Simulation summary

InBe₃₁PTe₃₁ in P1, element: Te / r²SCAN, initial state alone / mean initial-state Te 3d5/2 core-level binding energy: 571.28 eV / site-to-site spread (max − min) of Te 3d5/2 binding energies in the initial-state approximation: 0.50 eV